Simulation summary

crystal  space group  functional  result
Ti3Fe2Be  P4/mmm  r2SCAN meta-GGA  unscreened plasma energy of free electrons 2.09 eV; lowest plasmon 16.64 eV; sunlight absorbed by an opaque piece 43 %; daylight through a 10 nm film 13 %; width of hyperbolic range 0.00 eV; mean interband ε2 from 800 to 2500 nm 29
Sr2Pd4Sn3  No. 64  r2SCAN meta-GGA  unscreened plasma energy of free electrons 3.72 eV; least unscreened plasma energy over polarisations 3.64 eV; lowest plasmon 12.07 eV; plasmonic quality −ε1/ε2 at 633 nm 0.77; sunlight absorbed by an opaque piece 37 %; daylight through a 10 nm film 42 %
SrMg12  No. 139  r2SCAN meta-GGA  unscreened plasma energy of free electrons 4.53 eV; least unscreened plasma energy over polarisations 4.11 eV; lowest plasmon 10.57 eV; plasmonic quality −ε1/ε2 at 633 nm 1.9; sunlight absorbed by an opaque piece 17 %; daylight through a 10 nm film 25 %
Zr2Fe3Ir  R-3m  r2SCAN meta-GGA  unscreened plasma energy of free electrons 3.54 eV; plasmonic quality −ε1/ε2 at 633 nm 0.11; sunlight absorbed by an opaque piece 41 %; daylight through a 10 nm film 19 %; mean interband ε2 from 800 to 2500 nm 38
LaRu2Ga2C  No. 123  r2SCAN meta-GGA  unscreened plasma energy of free electrons 3.80 eV; least unscreened plasma energy over polarisations 3.68 eV; sunlight absorbed by an opaque piece 46 %; daylight through a 10 nm film 30 %; mean interband ε2 from 800 to 2500 nm 33
RhPt2Zn8  No. 71  r2SCAN meta-GGA  unscreened plasma energy of free electrons 5.65 eV; least unscreened plasma energy over polarisations 4.01 eV; lowest plasmon 13.79 eV; plasmonic quality −ε1/ε2 at 633 nm 0.28; sunlight absorbed by an opaque piece 37 %; daylight through a 10 nm film 30 %
TaMnIrPt  No. 47  r2SCAN meta-GGA  unscreened plasma energy of free electrons 4.72 eV; least unscreened plasma energy over polarisations 4.37 eV; sunlight absorbed by an opaque piece 44 %; daylight through a 10 nm film 14 %; width of hyperbolic range 0.00 eV; mean interband ε2 from 800 to 2500 nm 23
Sc4Au2O  No. 139  r2SCAN meta-GGA  unscreened plasma energy of free electrons 3.00 eV; least unscreened plasma energy over polarisations 1.99 eV; lowest plasmon 8.22 eV; sunlight absorbed by an opaque piece 49 %; daylight through a 10 nm film 28 %; width of hyperbolic range 0.24 eV